| compound | case | theory | remark | result |
|---|---|---|---|---|
| formation of [Rh(NH3)5(H2O)]³⁺ from [Rh(NH3)4(H2O)2]³⁺ and NH3 in water with loss of H2O | - | DLPNO-CCSD(T)/CBS//B3LYP-D4 plus ωB97M-V/SMD solvation with no outer waters | the same calculation in ωB97M-V/SMD missed its lab check; the method's mean absolute error on like measurements is 9.5 log units | log10 of the binding constant at 25 °C 10.9 |
| Cu(H2O)4+ + C6H8N3O2- = Cu(C6H8N3O2)(H2O) + 3 H2O (in aqueous solution) | ligand, in any protonation state: L-histidinate | PBE0-D3(BJ)/SMD//B3LYP-D4 with no outer waters | the same calculation in ωB97M-V/SMD missed its lab check; the method's mean absolute error on like measurements is 10.0 log units | log10 of the binding constant at 25 °C 15.6 |
| the aqueous equilibrium [Ba(H2O)9]²⁺ + NO3⁻ ⇌ [Ba(NO3)(H2O)8]⁺ + H2O | ligand, in any protonation state: nitrate | LC-ωPBE-D3(BJ)/SMD//B3LYP-D4 with no outer waters | the same calculation in ωB97M-V/SMD missed its lab check; the method's mean absolute error on like measurements is 10.4 log units | log10 of the binding constant at 25 °C 0.3 |
| reaction of [CuBr(H2O)4]⁺ with Br⁻ in water to give dissolved [CuBr2(H2O)3] and H2O | - | ωB97M-V/C-PCM//B3LYP-D4 with no outer waters | the same calculation in ωB97M-V/SMD missed its lab check | log10 of the binding constant at 25 °C 5.6 |
| the aqueous equilibrium [Ag(C3H2O4)(H2O)]⁻ + C3H2O4²⁻ ⇌ [Ag(C3H2O4)2]³⁻ + H2O | ligand, in any protonation state: malonate | PBE0-D3(BJ)/SMD//B3LYP-D4 with 12 explicit outer waters | the same calculation in ωB97M-V/SMD missed its lab check; the method's mean absolute error on like measurements is 3.3 log units | log10 of the binding constant at 25 °C -5.3 |
| aqueous reaction [Ce(H2O)8]3+ + C2H4O7P24- ⇄ [Ce(C2H4O7P2)(H2O)4]- + 4 H2O | ligand, in any protonation state: 1-hydroxyethane-1,1-diphosphonate | ωB97M-V/C-PCM//B3LYP-D4 with no outer waters | the same calculation in ωB97M-V/SMD missed its lab check | log10 of the binding constant at 25 °C 50.7 |
| the aqueous equilibrium [Pb(C6H4O2)(H2O)2] + C6H4O2²⁻ ⇌ [Pb(C6H4O2)2]²⁻ + 2 H2O | ligand, in any protonation state: catecholate | ωB97M-V/C-PCM//B3LYP-D4 with no outer waters | the same calculation in ωB97M-V/SMD missed its lab check | log10 of the binding constant at 25 °C 21.9 |
| the aqueous equilibrium [Y(H2O)8]³⁺ + Br⁻ ⇌ [YBr(H2O)7]²⁺ + H2O | - | ωB97M-V/SMD//B3LYP-D4 with no outer waters | this method missed its lab check; the method's mean absolute error on like measurements is 9.3 log units | log10 of the binding constant at 25 °C 2.3; standard Gibbs energy of reaction at 25 °C -13.4 kJ/mol |
| the aqueous equilibrium [La(C6H4O2)(H2O)7]⁺ + C6H4O2²⁻ ⇌ [La(C6H4O2)2(H2O)5]⁻ + 2 H2O | ligand, in any protonation state: catecholate | LC-ωPBE-D3(BJ)/SMD//B3LYP-D4 with no outer waters | the same calculation in ωB97M-V/SMD missed its lab check; the method's mean absolute error on like measurements is 10.4 log units | log10 of the binding constant at 25 °C 15.5 |
| solution-phase equilibrium C2H4NO2⁻ + [Sc(C2H5NO2)(OH)(H2O)4]²⁺ ⇌ [Sc(C2H4NO2)2(H2O)3]⁺ + 2 H2O (solvent: water) | ligand, in any protonation state: glycinate | ωB97M-V/C-PCM//B3LYP-D4 with no outer waters | the same calculation in ωB97M-V/SMD missed its lab check | log10 of the binding constant at 25 °C 14.6 |
| stepwise complex formation reaction [HfCl2(H2O)5]²⁺ + Cl⁻ ⇌ [HfCl3(H2O)4]⁺ + H2O in aqueous medium | - | r²SCAN-D4/SMD//B3LYP-D4 with 12 explicit outer waters | the same calculation in ωB97M-V/SMD missed its lab check; the method's mean absolute error on like measurements is 2.9 log units | log10 of the binding constant at 25 °C -3.8 |
| formation of [Rh(C2H3N3)(H2O)5]³⁺ from [Rh(H2O)6]³⁺ and C2H3N3 in water with loss of H2O | ligand, in any protonation state: 1,2,4-triazole | ωB97M-V/SMD//B3LYP-D4 with no outer waters | this method missed its lab check; the method's mean absolute error on like measurements is 9.3 log units | log10 of the binding constant at 25 °C 10.2; standard Gibbs energy of reaction at 25 °C -58.2 kJ/mol |
| [Hg(NO3)(H2O)5]⁺(aq) + NO3⁻(aq) ⇌ [Hg(NO3)2(H2O)4](aq) + H2O | ligand, in any protonation state: nitrate | ωB97M-V/SMD//B3LYP-D4 with no outer waters | this method missed its lab check; the method's mean absolute error on like measurements is 9.3 log units | log10 of the binding constant at 25 °C 1.1; standard Gibbs energy of reaction at 25 °C -6.5 kJ/mol |
| the aqueous equilibrium [Ag(C2H8N2)(H2O)2]⁺ + C2H8N2 ⇌ [Ag(C2H8N2)2]⁺ + 2 H2O | ligand, in any protonation state: ethylenediamine | LC-ωPBE-D3(BJ)/SMD//B3LYP-D4 with no outer waters | the same calculation in ωB97M-V/SMD missed its lab check; the method's mean absolute error on like measurements is 10.4 log units | log10 of the binding constant at 25 °C 8.3 |
| the aqueous equilibrium [Cu(NO3)2(H2O)4] + NO3⁻ ⇌ [Cu(NO3)3(H2O)3]⁻ + H2O | ligand, in any protonation state: nitrate | PBE0-D3(BJ)/SMD//B3LYP-D4 with 12 explicit outer waters | the same calculation in ωB97M-V/SMD missed its lab check; the method's mean absolute error on like measurements is 3.3 log units | log10 of the binding constant at 25 °C 0.5 |
| the aqueous equilibrium [La(C2O4)(H2O)6]⁺ + C2O4²⁻ ⇌ [La(C2O4)2(H2O)4]⁻ + 2 H2O | ligand, in any protonation state: oxalate | PBE0-D3(BJ)/SMD//B3LYP-D4 with 12 explicit outer waters | the same calculation in ωB97M-V/SMD missed its lab check; the method's mean absolute error on like measurements is 3.3 log units | log10 of the binding constant at 25 °C 5.2 |
| aqueous complexation of [Hg(C2H7NO)(H2O)3]²⁺ by C2H7NO yielding [Hg(C2H7NO)2]²⁺ + 3 H2O | ligand, in any protonation state: ethanolamine | PBE0-D3(BJ)/SMD//B3LYP-D4 with 12 explicit outer waters | the same calculation in ωB97M-V/SMD missed its lab check; the method's mean absolute error on like measurements is 3.3 log units | log10 of the binding constant at 25 °C 10.4 |
| aqueous complexation of [Sn(NH2OH)(H2O)4]²⁺ by NH2OH yielding [Sn(NH2OH)2(H2O)2]²⁺ + 2 H2O | ligand, in any protonation state: hydroxylamine | PBE0-D3(BJ)/SMD//B3LYP-D4 with 12 explicit outer waters | the same calculation in ωB97M-V/SMD missed its lab check; the method's mean absolute error on like measurements is 3.3 log units | log10 of the binding constant at 25 °C 7.4 |
| formation of [Bi(C2H8N2)2(H2O)4]³⁺ from [Bi(C2H8N2)(H2O)5]³⁺ and C2H8N2 in water with loss of H2O | ligand, in any protonation state: ethylenediamine | r²SCAN-D4/SMD//B3LYP-D4 with 12 explicit outer waters | the same calculation in ωB97M-V/SMD missed its lab check; the method's mean absolute error on like measurements is 2.9 log units; a structure keeps a stray imaginary mode | log10 of the binding constant at 25 °C 6.7 |
| the aqueous equilibrium [Ga(H2O)6]³⁺ + C6H12NO4⁻ ⇌ [Ga(C6H12NO4)(H2O)2]²⁺ + 4 H2O | ligand, in any protonation state: bicinate | ωB97M-V/C-PCM//B3LYP-D4 with no outer waters | the same calculation in ωB97M-V/SMD missed its lab check | log10 of the binding constant at 25 °C 32.3 |
| the aqueous equilibrium [Mn(H2O)6]²⁺ + Br⁻ ⇌ [MnBr(H2O)5]⁺ + H2O | - | ωB97M-V/SMD//B3LYP-D4 with no outer waters | this method missed its lab check; the method's mean absolute error on like measurements is 9.3 log units | log10 of the binding constant at 25 °C 6.6; standard Gibbs energy of reaction at 25 °C -37.4 kJ/mol |
| aqueous ligand substitution [Cr(C2H8NO)(OH)(H2O)4]³⁺ + C2H7NO → [Cr(C2H7NO)(C2H8NO)(OH)(H2O)2]³⁺ + 2 H2O | ligand, in any protonation state: ethanolamine | PBE0-D3(BJ)/SMD//B3LYP-D4 with 12 explicit outer waters | the same calculation in ωB97M-V/SMD missed its lab check; the method's mean absolute error on like measurements is 3.3 log units | log10 of the binding constant at 25 °C 7.5 |
| aqueous equilibrium [Ce(H2O)9]⁴⁺ + C10H12N2O8⁴⁻ ⇌ [Ce(C10H12N2O8)(H2O)2] + 7 H2O | ligand, in any protonation state: ethylenediaminetetraacetate | PBE0-D3(BJ)/SMD//B3LYP-D4 with no outer waters | the same calculation in ωB97M-V/SMD missed its lab check; the method's mean absolute error on like measurements is 10.0 log units | log10 of the binding constant at 25 °C 76.7 |
| aqueous complexation of [Ru(C2H8N2)(H2O)4]²⁺ by C2H8N2 yielding [Ru(C2H8N2)2(H2O)2]²⁺ + 2 H2O | ligand, in any protonation state: ethylenediamine | PBE0-D3(BJ)/SMD//B3LYP-D4 with no outer waters | the same calculation in ωB97M-V/SMD missed its lab check; the method's mean absolute error on like measurements is 10.0 log units | log10 of the binding constant at 25 °C 21.7 |
| [Ba(H2O)9]^2+ + NH3 <=> [Ba(NH3)(H2O)8]^2+ + H2O (aqueous) | - | r²SCAN-D4/SMD//B3LYP-D4 with 12 explicit outer waters | the same calculation in ωB97M-V/SMD missed its lab check; the method's mean absolute error on like measurements is 2.9 log units | log10 of the binding constant at 25 °C 1.5 |
| the aqueous equilibrium [Au(C3H4N2)(OH)] + C3H3N2⁻ ⇌ [Au(C3H3N2)2]⁻ + H2O | ligand, in any protonation state: imidazole | PBE0-D3(BJ)/SMD//B3LYP-D4 with no outer waters | the same calculation in ωB97M-V/SMD missed its lab check; the method's mean absolute error on like measurements is 10.0 log units | log10 of the binding constant at 25 °C 11.0 |
| formation of [Fe(C2O4)2(H2O)2]²⁻ from [Fe(C2O4)(H2O)4] and C2O4²⁻ with release of 2 H2O in aqueous solution | ligand, in any protonation state: oxalate | ωB97M-V/SMD//B3LYP-D4 with 12 explicit outer waters | this method missed its lab check; the method's mean absolute error on like measurements is 2.5 log units | log10 of the binding constant at 25 °C 3.5; standard Gibbs energy of reaction at 25 °C -20.0 kJ/mol |
| stepwise complex formation reaction [Fe(H2O)6]²⁺ + Br⁻ ⇌ [FeBr(H2O)5]⁺ + H2O in aqueous medium | - | r²SCAN-D4/SMD//B3LYP-D4 with 12 explicit outer waters | the same calculation in ωB97M-V/SMD missed its lab check; the method's mean absolute error on like measurements is 2.9 log units | log10 of the binding constant at 25 °C 0.4 |
| the aqueous equilibrium [Ce(H2O)9]⁴⁺ + Br⁻ ⇌ [CeBr(H2O)8]³⁺ + H2O | - | r²SCAN-D4/SMD//B3LYP-D4 with 12 explicit outer waters | the same calculation in ωB97M-V/SMD missed its lab check; the method's mean absolute error on like measurements is 2.9 log units | log10 of the binding constant at 25 °C -2.3 |
| solution-phase equilibrium C5H7O2⁻ + [Ru(C5H7O2)(H2O)4]²⁺ ⇌ [Ru(C5H7O2)2(H2O)2]⁺ + 2 H2O (solvent: water) | ligand, in any protonation state: acetylacetonate | r²SCAN-D4/SMD//B3LYP-D4 with 12 explicit outer waters | the same calculation in ωB97M-V/SMD missed its lab check; the method's mean absolute error on like measurements is 2.9 log units | log10 of the binding constant at 25 °C 15.0 |
| [Cu(H2O)6]^2+ + C7H6N2 <=> [Cu(C7H6N2)(H2O)5]^2+ + H2O (aqueous) | ligand, in any protonation state: benzimidazole | r²SCAN-D4/SMD//B3LYP-D4 with 12 explicit outer waters | the same calculation in ωB97M-V/SMD missed its lab check; the method's mean absolute error on like measurements is 2.9 log units | log10 of the binding constant at 25 °C 5.7 |
| ligand exchange reaction [Ti(H2O)6]³⁺ + H2PO4⁻ → [Ti(H2PO4)(H2O)5]²⁺ + H2O in water | ligand, in any protonation state: phosphate | ωB97M-V/SMD//B3LYP-D4 with 12 explicit outer waters | this method missed its lab check; the method's mean absolute error on like measurements is 2.5 log units | log10 of the binding constant at 25 °C 0.7; standard Gibbs energy of reaction at 25 °C -3.8 kJ/mol |